ωB97M-V//ωB97X-D3(BJ) predicts that the product complex of the gas-phase ligand exchange MoOCl3 + Zn(C2H5)2 → MoO(C2H5)Cl2 + Zn(C2H5)Cl (doublet) (remark: not checked against measurements) has a relative enthalpy at 298 K (vs. separated reactants) of -165.2 kJ mol⁻¹. ωB97M-V//ωB97X-D3(BJ) predicts that the reactant complex of the gas-phase abstraction Rh(Me-amd)(CO)2 + CH3 → Rh(CH3NC(CH3)NCH2)(CO)2 + CH4 (doublet; Me-amd: N,N'-dimethylacetamidinate) (remark: not checked against measurements) has a relative enthalpy at 298 K (vs. separated reactants) of 7.5 kJ mol⁻¹. PBE0-D3(BJ)//ωB97X-D3(BJ) predicts that the reactant complex of the gas-phase protolysis Ir(EtCp)(CO)2 + HCOOH → Ir(HCOO)(CO)2 + EtCpH (singlet; EtCpH: 1-ethylcyclopentadiene) (remark: not checked against measurements) has a relative enthalpy at 298 K (vs. separated reactants) of -37.9 kJ mol⁻¹. PW6B95-D3(BJ)//ωB97X-D3(BJ) (ωB97X-V for some structures) gives the encounter complex in the gas-phase protolytic reaction of ReCl5 with CH3OH yielding Re(CH3O)Cl4 and HCl (total spin 1) (remark: not checked against measurements; strong spin-orbit coupling is left out) a relative enthalpy at 298 K (vs. separated reactants) of -66.5 kJ mol⁻¹. PBE0-D3(BJ)//ωB97X-D3(BJ) gives the reactant complex of the gas-phase reaction MoH2Cp2 + C6H5OH → MoH2(OC6H5)Cp + CpH (singlet; second reactant: a molecular model of a phenolic hydroxyl; surface modeled: an oxidised carbon mask, or a resist) (remark: not checked against measurements) a relative enthalpy at 298 K (vs. separated reactants) of -38.6 kJ mol⁻¹. PW6B95-D3(BJ)//ωB97X-D3(BJ) gives the pre-reaction complex of the gas-phase oxidative addition RhCl(PF3) + H2S → RhH(SH)Cl(PF3) (total spin 1) (remark: not checked against measurements) a relative enthalpy at 298 K (vs. separated reactants) of -67.1 kJ mol⁻¹. r²SCAN-D4//ωB97X-D3(BJ) gives the pre-reaction complex of the gas-phase ligand exchange GaF3 + SiH2I2 → GaF2I + SiH2FI (S = 0) (remark: not checked against measurements) a relative enthalpy at 298 K (vs. separated reactants) of -65.5 kJ mol⁻¹. ωB97M-V//ωB97X-D3(BJ) predicts that a ligand-transfer intermediate in the gas-phase reaction TaBr5 + BCl3 → TaBr4Cl + BBrCl2 (singlet, with both the reactant and the product bonds) (remark: not checked against measurements) has a relative enthalpy at 298 K (vs. separated reactants) of 1.2 kJ mol⁻¹. ωB97M-V//ωB97X-D3(BJ) predicts that an intermediate of the gas-phase ligand exchange Sc(N(CH3)2)3 + Al(CH3)3 → Sc(N(CH3)2)2(CH3) + Al(N(CH3)2)(CH3)2 (singlet, with both the reactant and the product bonds) (remark: not checked against measurements) has a relative enthalpy at 298 K (vs. separated reactants) of -194.6 kJ mol⁻¹. r²SCAN-D4//ωB97X-D3(BJ) predicts that the reactant complex of the gas-phase protolysis Ga(CH3)3 + (CH3)2NNH2 → Ga(CH3N(CH3)NH)(CH3)2 + CH4 (singlet) (remark: not checked against measurements) has a relative enthalpy at 298 K (vs. separated reactants) of -87.3 kJ mol⁻¹. ωB97M-V//ωB97X-D3(BJ) gives the product complex of the gas-phase ligand exchange Ir(hfac)(CO)2 + Zn(C2H5)2 → Ir(C2H5)(CO)2 + Zn(C2H5)(hfac) (singlet; hfac: hexafluoroacetylacetonate) (remark: not checked against measurements) a relative enthalpy at 298 K (vs. separated reactants) of -56.1 kJ mol⁻¹. PBE0-D3(BJ)//ωB97X-D3(BJ) gives the reactant complex of the gas-phase protolysis Cu(P(CH3)3)(acac) + CH3OH → Cu(P(CH3)3)(CH3O) + Hacac (singlet; Hacac: acetylacetone (enol), acac: acetylacetonate) (remark: not checked against measurements) a relative enthalpy at 298 K (vs. separated reactants) of -46.5 kJ mol⁻¹.